DFT results

detailed balance with unit sticking on r²SCAN+rVV10//rev-vdW-DF2 predicts that Al(Me-amd)(CH3)2 adsorbed on Al/Cu-terminated θ-CuAl2(101) (Me-amd: N,N'-dimethylacetamidinate) (remark: the same calculation in rev-vdW-DF2 missed its lab check on binding energies) has a log10 of the desorption rate constant in s⁻¹ (200 °C) of 3.2, a log10 of the desorption rate constant in s⁻¹ (300 °C) of 6.0 and a log10 of the desorption rate constant in s⁻¹ (400 °C) of 7.9.